Calculated properties

Formula & System & Functional & Remark & Q$_{B}$(Ta) [e] & Total magnetization [μ_B] \\
\hline
single Ta atom inserted into an amorphous SiCN:H network with 39 at.% H & q = 0, average of the lowest-energy sites of the cells & r²SCAN & the glass is a bond-switching model & 2.00 & 1 \\